DFT results

HSE06 ΔSCF on r2SCAN geometries gives an In atom (with a share of the trapped electrons; neighbours O at 2.08, 2.16, 2.38 and 2.40 Å; nearest metal Ga at 2.76 Å; 1.81 Å from the defect) at an O vacancy (charge 0; the missing O was bonded to 2 In and 2 Ga; nearest metals Ga at 1.7 Å, In at 1.8 Å, In at 2.4 Å, Ga at 2.5 Å and In at 3.3 Å) in low-density a-InGaZnO4 (ρ = 5.53 g/cm³) (remark: not checked against measurements; a learned potential made the glass) a XPS chemical shift ΔE_b of the In 3d level relative to its mean in the defect-free film of -0.38 eV. r2SCAN meta-GGA predicts that Co on Nb's site in NbC (space group Fm-3m) has a Bader charge on Co of 0.84 e, an atomic magnetic moment of cobalt of 1.88 Bohr magnetons, a trace of the relaxation volume tensor of -2.4 Å3 and a minimum Co-C distance of 2.14 Å.